Calculated properties

Calculations on a freestanding ZrO2 membrane with (101) faces and 5 cation layers, derived from the tetragonal P42/nmc polymorph (indexed in a 3.6 × 3.6 × 5.2 Å basis, double-sided HCl adsorption, 3 per side per 45 Å² cell) with r²SCAN+rVV10 (remark: not checked against measurements) yield a distance between cation planes 1 and 2, counting inward from the surface (average of top and bottom faces) of 3.056 Å and a distance between cation planes 2 and 3, counting inward from the surface (average of top and bottom faces) of 3.002 Å.